Computed values

| formula | symmetry | theory | result |
|---|---|---|---|
| LiIn2AsTe2 | I-4m2 | GGA-PBEsol | ΔH_f -0.44 eV per atom |
| Heusler ZrAu2In | Fm-3m | PBEsol+SOC | DOS within ~0.2 eV of E_F 0.355 states/eV per atom |